DFT results

1. freestanding (112)-oriented tetragonal Hf$_{0.5}$Zr$_{0.5}$O$_2$ (P42/nmc) thin film with a thickness of 8 cation layers, Miller indices referred to a 3.6 × 3.6 × 5.2 Å cell, alternating Hf and Zr planes, 3 O adsorbed as peroxide per 37 Å² cell on each surface: r2SCAN+rVV10 (remark: not checked against measurements; it may have no barrier to the lower form; only metastable) surface stress along the 5.06 Å cell edge (tensile positive) -1.54 N/m, surface stress τ transverse to the 5.06 Å unit-cell edge (τ > 0 tensile) 2.75 N/m, magnitude of the surface stress f$_{xy}$ (x along the 5.06 Å cell edge) 0.13 N/m